Simulation summary

Ga2AlAs3 [Imm2], (010) surface, 12.1 Å film
functional: DFT-r2SCAN
valence band maximum below the vacuum level: 5.4 eV

rhombohedral Ga2NP(11-20) surface [R3m], d_slab = 3.6 Å
functional: PBE+D3(BJ)
valence band maximum below the vacuum level: 5.7 eV

SnO [Pmn21], sheet, 2 layers
functional: PBEsol+D3
valence band maximum below the vacuum level: 5.0 eV
experiment: SnO (P4/nmm): ionisation energy 4.65 eV (film, p-type, measured in air, photoelectron spectroscopy in air)

stishovite (silicon dioxide) [P4_2/mnm], (110) slab, d_slab = 15.0 Å
functional: RPBE
valence band maximum below the vacuum level: 7.8 eV
experiment: SiO2 (amorphous): ionisation energy 9.4 eV